Computed values

Task: estimate the r2SCAN+rVV10 result for the (100) surface plane of K2GeTe4 (P21/c, No. 14).
Answer: surface energy γ 0.15 J m-2

Task: estimate the r2SCAN result for the (010) surface plane of Sc3CuN (Imma, No. 74).
Answer: surface energy γ 1.53 J m-2

Q: What does r2SCAN give for YAu2Si2 (I4/mmm)?
A: The magnetic moment is 0.00 μ_B/atom.

Q: What does r2SCAN+rVV10 give for Sc10Bi3Te3 (P-62m, No. 189)?
A: The V/N is 23.2 A^3/atom.

Task: estimate the HSE06 result for NdBiOS2 (P4/nmm) (remark: 4f levels left out).
Answer: computed Eg^dir 1.19 eV

Q: What does r2SCAN+D4 give for GaSe2 (P-1, No. 2)?
A: The ρ is 4.87 g/cc and the ΔE vs. competing phases is 89 meV atom⁻¹.

Q: What does r2SCAN give for Cu2HgSiTeS3 (Cm)?
A: The shear modulus G is 27 GPa and the Young's modulus of elasticity is 71 GPa.

Q: What does r2SCAN+rVV10 give for K2Hg7 (P-3m1, No. 164)?
A: The V/N is 28.0 A^3/atom.

Task: estimate the r2SCAN result for YbPd3B (Pm-3m, No. 221).
Answer: maximum local magnetic moment 0.36 Bohr magnetons, net magnetization 0.00 T, absolute spin polarisation at the Fermi level 0.00 % and magnetic energy difference ΔE = E_other − EFM (lowest-energy other order) -19 meV per magnetic atom

Q: What does r2SCAN give for NdNiP2 (Pnma, No. 62)?
A: The E_form is -1.08 eV/atom.

Q: What does the study of a defect (r2SCAN, along one configuration coordinate) give for C at the P position (C_P) in LaP7 (P21/c, No. 14)?
A: The FWHM of the defect emission band at 300 K is 0.27 eV and the total Huang-Rhys (HR) factor of the defect centre is 5.4.

Task: estimate the a search for surface states (r2SCAN) result for GaGeO3 (P-31m) (remark: may differ on a face or cut of like energy).
Answer: computed extent of unoccupied surface states into the band gap 0.10 eV, computed band gap narrowing due to occupied surface states 0.12 eV and computed portion of the bandgap spanned by surface states 0.22 eV